Calculated properties

| Crystal | System | Method | Remark | Result |
|---|---|---|---|---|
| α-cristobalite SiO2(101) with a single-silanol surface concentration of 4.9 × 10¹⁴ cm⁻² | reaction OH* + tBuOH → OtBu* + H2O (surface group's replacement), 1.63 nm² supercell | rev-vdW-DF2//r2SCAN+rVV10 | not checked against measurements | activation barrier (from the adsorbed state) 1.47 eV; transition-state energy (relative to the separated reactants) 0.57 eV; reverse barrier (from the adsorbed products) 1.30 eV |
| Ge(111), with one H on each top Ge atom | etch step (*Ge)3Ge(OCH3) + HF(g) → (*Ge)2GeF(OCH3) + *GeH (HF breaking the Ge-Ge back bond), 1.25 nm² cell | rev-vdW-DF2//r2SCAN+rVV10 | r2SCAN+rVV10 missed its lab check on barriers | activation barrier (from the adsorbed state) 2.09 eV; transition-state energy (relative to the separated reactants) 1.55 eV; reverse barrier 1.16 eV |